First-principles data

AlSb, (110) film, ≈13 Å thick, Sb → N substitution at the outermost Sb sites / r2SCAN+rVV10 / E_vac − E_F: 4.79 eV
PaPt3 in P63/mmc / PBEsol / elastic stiffness constant C33: 314.0 GPa / elastic stiffness constant C44: 40.90 GPa / ν (Hill average): 0.369 / polycrystalline longitudinal sound velocity: 4.068 km/s / aggregate shear-wave velocity V_S: 1.854 km/s / Debye temperature from elastic wave velocities: 239.3 K
WTaS4 in Cm, No. 8, sheet, N = 4 layers / r2SCAN+D3(BJ)-ATM / electronic DOS in a window of about ±0.2 eV centered on the Fermi energy: 0.350 states/eV per atom
alpha-quartz GeO2 in P3221, (0001) surface, 9.6 Å film / PET-OMAD-S (machine-learned potential) / E_surf: 0.65 J m⁻²
SnHfTe3S in Pm, No. 6 / r2SCAN+D3(BJ) / unit-cell edge length a: 6.626 Å / unit cell dimension b: 3.858 Å / lattice parameter c: 7.196 Å
NbTi2Hf2N5 in Cm, No. 8, neutral titanium monovacancy (site 2 of 2), 30 atoms/cell / PBEsol / average displacement of first-nearest-neighbor atoms away from the defect site: 0.089 Å / maximum host-atom displacement Δr_max: 0.127 Å
TaYO4 in P21, No. 4 / PBEsol / static dielectric constant κ: 23.3
Al3Cu4 in R-3m, No. 166, (11-20)-oriented surface, film 6.7 angstroms in thickness / r2SCAN / electronic DOS in a window of about ±0.2 eV centered on the Fermi energy: 0.313 states/eV per atom
HfSi in P63/mmc, No. 194, (10-10)-oriented surface, film 15.9 angstroms in thickness / MS2 / electronic DOS in a window of about ±0.2 eV centered on the Fermi energy: 0.237 states/eV per atom
SnPb4Se4Te in R3m, No. 160, (11-20)-oriented surface, film 6.5 angstroms in thickness / PBEsol / E_surf: 0.49 J m⁻²
Au3AsS3 in R3c, No. 161 / PBEsol / theoretical largest energy gap near the Fermi level: 1.174 eV / theoretical occupied-unoccupied gap: 1.174 eV
demicheleite-(Cl) (BiSCl), neutral bismuth monovacancy, 24 atoms/cell / TASK / net μ_spin per cell: 1 μB / largest local magnetic moment (spin contribution): 0.177 μB
AlHf8Ge3 in P422, No. 89 / PET-OMat-S (machine-learned potential) / aggregate shear-wave velocity V_S: 2.634 km/s / Debye temperature from elastic wave velocities: 322.2 K
CaMnSi in P4/nmm, neutral Si-on-Mn antisite, 24-atom cell / PBEsol / average displacement of first-nearest-neighbor atoms away from the defect site: 0.159 Å / maximum host-atom displacement Δr_max: 0.185 Å
tetragonal rutile SnO2 / r2SCAN / unit-cell edge length a: 4.766 Å / lattice parameter c: 3.208 Å / crystallographic density D_x: 6.869 g/cm3 / average nearest-neighbor distance: 2.062 Å / separation of the closest pair of atoms: 2.062 Å; vs expt.: a = 4.737, c = 3.186 Å (powder, Guinier X-ray diffraction), density = 7 g/cm³ (cassiterite, synthetic)
Zn3SeTe2 in P3m1, No. 156, (11-20)-oriented surface, film 4.3 angstroms in thickness / PBEsol+D3 / E_surf: 0.46 J m⁻²
6R-CaSi2, (11-20)-oriented surface, film 7.8 angstroms in thickness / r2SCAN (remark: doubtful: it includes the strain energy of another functional's geometry) / E_surf: 0.99 J m⁻²
PaYO4 in I41/amd, No. 141, neutral lithium interstitial, 24 atoms/cell / HSEsol / theoretical largest energy gap near the Fermi level: 4.709 eV / theoretical occupied-unoccupied gap: 0.000 eV
GaInSbAs in P3m1, No. 156, (11-20)-oriented surface, film 8.5 angstroms in thickness / PBEsol / CBM depth below vacuum: 3.88 eV
CsHClF in Ima2, No. 46 / LDA / theoretical direct gap E_g,dir: 4.879 eV
Ti2SiGe3 in P2/c, No. 13 / PBE / electronic DOS in a window of about ±0.4 eV centered on the Fermi energy: 0.367 states/eV per atom
ScLuSi2O7 in C2, No. 5, neutral oxygen monovacancy (site 3 of 4), 33 atoms/cell / PBE / average displacement of first-nearest-neighbor atoms away from the defect site: -0.312 Å / maximum host-atom displacement Δr_max: 0.321 Å
CrMoW2N4 in P-3m1, No. 164, oxygen substituting for nitrogen (next to 3 Cr and 3 W), 25% O doping / TPSS (remark: doubtful) / electronic DOS in a window of about ±0.4 eV centered on the Fermi energy: 0.562 states/eV per atom
Na4RbCsB2O6 in Pmm2, No. 25 / MACE-MPA-0 (machine-learned potential) / compression modulus: 43 GPa
BaPbLaPO6 in F-43m / r2SCAN / theoretical energy band gap: 3.24 eV
LiCaH3 in Pm-3m / PBEsol (remark: doubtful) / static dielectric constant κ: 22.2
Sn4Ge10SiC in Pm / r2SCAN (remark: doubtful: it includes the strain energy of another functional's geometry) / heat of formation: 0.25 eV per atom
Ga2InAsSb2 in P3m1, No. 156, (11-20)-oriented surface, film 8.6 angstroms in thickness / PBE+D3(BJ) / ionization potential: 4.63 eV
ZnCo2Fe in P4/mmm, No. 123, (110)-oriented surface, film 8.1 angstroms in thickness / PET-OMat-S (machine-learned potential) / E_surf: 2.01 J m⁻²
berndtite (SnS2) in P-3m1, No. 164 / LDA / theoretical direct gap E_g,dir: 1.468 eV; vs expt.: smallest direct gap = 2.88 eV (CdI2 type, single crystal, forbidden direct transitions, optical absorption)
VBC in P-6m2, No. 187, (11-20)-oriented surface, film 4.1 angstroms in thickness / PBE / E_vac − E_F: 5.17 eV
Pb5S3Se2 in Immm, No. 71, (010)-oriented surface, film 6.1 angstroms in thickness / TPSS / ionization potential: 4.41 eV